Calculated properties

Task: estimate the scalar-relativistic r²SCAN result for an isolated pair of neutral Li and Cd atoms (lowest electronic state found, classical scattering by the repulsive part of the potential, by centre-of-mass energy) (remark: not checked against measurements).
Answer: transport cross section at 100 eV 2.12 Å², transport cross section at 300 eV 1.09 Å², transport cross section at 1000 eV 0.464 Å² and transport cross section at 3000 eV 0.186 Å²

Q: What does scalar-relativistic CCSD(T) give for an isolated system of one neutral arsenic atom and one neutral antimony atom (lowest-energy state found, classical scattering from the repulsive branch, as a function of c.m. collision energy) (remark: not checked against measurements)?
A: The transport cross section at 100 eV is 4.75 Å² and the transport cross section at 300 eV is 3.02 Å².

Task: estimate the scalar-relativistic CCSD(T) result for an isolated pair of neutral Ru and Sn atoms (lowest electronic state found, classical scattering by the repulsive part of the potential, by centre-of-mass energy) (remark: not checked against measurements).
Answer: transport cross section at 100 eV 5.28 Å²

Task: estimate the scalar-relativistic LDA result for an isolated pair of neutral Sr and Zr atoms (lowest electronic state found, classical scattering by the repulsive part of the potential, by centre-of-mass energy) (remark: not checked against measurements).
Answer: transport cross section at 100 eV 4.96 Å², transport cross section at 300 eV 3.09 Å², transport cross section at 1000 eV 1.63 Å² and transport cross section at 3000 eV 0.846 Å²

Q: What does scalar-relativistic LDA give for an isolated system of one neutral aluminum atom and one neutral molybdenum atom (lowest-energy state found, classical scattering from the repulsive branch, as a function of c.m. collision energy) (remark: not checked against measurements)?
A: The transport cross section at 100 eV is 3.68 Å², the transport cross section at 300 eV is 2.17 Å², the transport cross section at 1000 eV is 1.05 Å² and the transport cross section at 3000 eV is 0.499 Å².

Task: estimate the scalar-relativistic r²SCAN result for an isolated pair of neutral S and Ir atoms (lowest electronic state found, classical scattering by the repulsive part of the potential, by centre-of-mass energy) (remark: not checked against measurements).
Answer: transport cross section at 100 eV 3.93 Å², transport cross section at 300 eV 2.54 Å², transport cross section at 1000 eV 1.37 Å² and transport cross section at 3000 eV 0.704 Å²

Q: What does scalar-relativistic Hartree-Fock give for an isolated pair of neutral W and Hg atoms (lowest electronic state found, classical scattering by the repulsive part of the potential, by centre-of-mass energy) (remark: not checked against measurements)?
A: The transport cross section at 100 eV is 5.86 Å², the transport cross section at 300 eV is 3.79 Å², the transport cross section at 1000 eV is 2.25 Å² and the transport cross section at 3000 eV is 1.32 Å².

Q: What does scalar-relativistic Hartree-Fock give for an isolated system of one neutral vanadium atom and one neutral tellurium atom (lowest-energy state found, classical scattering from the repulsive branch, as a function of c.m. collision energy) (remark: not checked against measurements)?
A: The transport cross section at 100 eV is 4.79 Å², the transport cross section at 300 eV is 2.92 Å², the transport cross section at 1000 eV is 1.48 Å² and the transport cross section at 3000 eV is 0.764 Å².

Q: What does scalar-relativistic PBE0 give for an isolated system of one neutral barium atom and one neutral gold atom (lowest-energy state found, classical scattering from the repulsive branch, as a function of c.m. collision energy) (remark: not checked against measurements)?
A: The transport cross section at 100 eV is 5.82 Å², the transport cross section at 300 eV is 3.89 Å², the transport cross section at 1000 eV is 2.30 Å² and the transport cross section at 3000 eV is 1.29 Å².

Task: estimate the scalar-relativistic ωB97M-V result for an isolated system of one neutral chromium atom and one neutral iron atom (lowest-energy state found, classical scattering from the repulsive branch, as a function of c.m. collision energy) (remark: not checked against measurements).
Answer: transport cross section at 100 eV 2.83 Å², transport cross section at 300 eV 1.79 Å², transport cross section at 1000 eV 0.994 Å² and transport cross section at 3000 eV 0.520 Å²

Q: What does scalar-relativistic MP2 give for an isolated system of one neutral oxygen atom and one neutral zinc atom (lowest-energy state found, classical scattering from the repulsive branch, as a function of c.m. collision energy) (remark: not checked against measurements)?
A: The transport cross section at 100 eV is 2.24 Å², the transport cross section at 300 eV is 1.27 Å², the transport cross section at 1000 eV is 0.618 Å² and the transport cross section at 3000 eV is 0.279 Å².

Task: estimate the scalar-relativistic CCSD(T) result for an isolated system of one neutral niobium atom and one neutral barium atom (lowest-energy state found, classical scattering from the repulsive branch, as a function of c.m. collision energy) (remark: not checked against measurements; less sure, as one determinant describes the pair poorly).
Answer: transport cross section at 100 eV 5.68 Å², transport cross section at 300 eV 3.61 Å², transport cross section at 1000 eV 1.96 Å² and transport cross section at 3000 eV 1.05 Å²

Task: estimate the scalar-relativistic CCSD(T) result for an isolated system of one neutral calcium atom and one neutral niobium atom (lowest-energy state found, classical scattering from the repulsive branch, as a function of c.m. collision energy) (remark: not checked against measurements; less sure, as one determinant describes the pair poorly).
Answer: transport cross section at 100 eV 4.09 Å², transport cross section at 300 eV 2.48 Å² and transport cross section at 1000 eV 1.30 Å²

Q: What does scalar-relativistic CCSD(T) give for an isolated pair of neutral N and Re atoms (lowest electronic state found, classical scattering by the repulsive part of the potential, by centre-of-mass energy) (remark: not checked against measurements)?
A: The transport cross section at 100 eV is 2.64 Å², the transport cross section at 300 eV is 1.66 Å², the transport cross section at 1000 eV is 0.862 Å² and the transport cross section at 3000 eV is 0.413 Å².

Task: estimate the scalar-relativistic Hartree-Fock result for an isolated system of one neutral iodine atom and one neutral gold atom (lowest-energy state found, classical scattering from the repulsive branch, as a function of c.m. collision energy) (remark: not checked against measurements).
Answer: transport cross section at 100 eV 5.86 Å², transport cross section at 300 eV 3.92 Å², transport cross section at 1000 eV 2.29 Å² and transport cross section at 3000 eV 1.28 Å²

Q: What does scalar-relativistic r²SCAN give for an isolated system of one neutral carbon atom and one neutral potassium atom (lowest-energy state found, classical scattering from the repulsive branch, as a function of c.m. collision energy) (remark: not checked against measurements)?
A: The transport cross section at 100 eV is 2.05 Å², the transport cross section at 300 eV is 1.12 Å², the transport cross section at 1000 eV is 0.451 Å² and the transport cross section at 3000 eV is 0.174 Å².

Task: estimate the scalar-relativistic Hartree-Fock result for an isolated pair of neutral C and N atoms (lowest electronic state found, classical scattering by the repulsive part of the potential, by centre-of-mass energy) (remark: not checked against measurements).
Answer: transport cross section at 100 eV 1.16 Å², transport cross section at 300 eV 0.587 Å², transport cross section at 1000 eV 0.205 Å² and transport cross section at 3000 eV 0.0666 Å²

Q: What does scalar-relativistic r²SCAN give for an isolated system of one neutral sodium atom and one neutral bismuth atom (lowest-energy state found, classical scattering from the repulsive branch, as a function of c.m. collision energy) (remark: not checked against measurements)?
A: The transport cross section at 100 eV is 4.01 Å², the transport cross section at 300 eV is 2.43 Å², the transport cross section at 1000 eV is 1.24 Å² and the transport cross section at 3000 eV is 0.612 Å².

Q: What does scalar-relativistic CCSD(T) give for an isolated pair of neutral C and Ba atoms (lowest electronic state found, classical scattering by the repulsive part of the potential, by centre-of-mass energy) (remark: not checked against measurements)?
A: The transport cross section at 100 eV is 3.05 Å², the transport cross section at 300 eV is 1.74 Å², the transport cross section at 1000 eV is 0.811 Å² and the transport cross section at 3000 eV is 0.353 Å².

Q: What does scalar-relativistic CCSD(T) give for an isolated pair of neutral Al and Au atoms (lowest electronic state found, classical scattering by the repulsive part of the potential, by centre-of-mass energy) (remark: not checked against measurements)?
A: The transport cross section at 100 eV is 4.00 Å² and the transport cross section at 300 eV is 2.48 Å².

Task: estimate the scalar-relativistic MP2 result for an isolated neutral He–He atom pair (lowest-energy state found, classical scattering from the repulsive branch, as a function of c.m. collision energy) (remark: the same calculation in r2SCAN missed its lab check on noble gases' repulsion below 80 eV; less sure, as one determinant describes the pair poorly).
Answer: transport cross section at 100 eV 0.310 Å² and transport cross section at 300 eV 0.0828 Å²

Q: What does scalar-relativistic PBE0 give for an isolated system of one neutral neon atom and one neutral chlorine atom (lowest-energy state found, classical scattering from the repulsive branch, as a function of c.m. collision energy) (remark: not checked against measurements)?
A: The transport cross section at 100 eV is 2.31 Å², the transport cross section at 300 eV is 1.31 Å², the transport cross section at 1000 eV is 0.601 Å² and the transport cross section at 3000 eV is 0.238 Å².

Task: estimate the scalar-relativistic ωB97M-V result for an isolated system of one neutral boron atom and one neutral carbon atom (lowest-energy state found, classical scattering from the repulsive branch, as a function of c.m. collision energy) (remark: not checked against measurements).
Answer: transport cross section at 100 eV 1.05 Å², transport cross section at 300 eV 0.450 Å², transport cross section at 1000 eV 0.156 Å² and transport cross section at 3000 eV 0.0469 Å²

Task: estimate the scalar-relativistic r²SCAN result for an isolated system of one neutral thallium atom and one neutral lead atom (lowest-energy state found, classical scattering from the repulsive branch, as a function of c.m. collision energy) (remark: not checked against measurements).
Answer: transport cross section at 100 eV 6.33 Å², transport cross section at 300 eV 4.25 Å², transport cross section at 1000 eV 2.52 Å² and transport cross section at 3000 eV 1.45 Å²